surface reaction Ru(CO)₅(ads) + O(ads) → Ru(CO)₄(ads) + CO₂(ads) on Ru(0001) by rev-vdW-DF2 (remark: this method missed its lab check; a ligand is bound by another atom than usual; the barrier may be far too high, as the path may not begin at the reactant's lowest pose; the path's real top is probably higher; only an estimate, as no saddle converged) → activation barrier from the separately adsorbed reactants 1.50 eV
one Zr atom on free-standing monolayer 1T-ZrS2 with one S vacancy in the upper face by r2SCAN+rVV10 (remark: not checked against measurements; a trap on the path costs more to leave) → barrier to pass through the sheet from where it lands (from above) 1.32 eV, barrier to pass through the sheet from where it lands (from below) 2.04 eV